{"formula": "hexagonal SrLiPO4", "sg": "P63", "xc": "r²SCAN+rVV10", "calculated least direct gap [eV]": 5.12}
{"formula": "triclinic Co4Bi2Ba4O13", "sg": "P1", "xc": "r²SCAN+U", "density [g/cm³]": 6.83}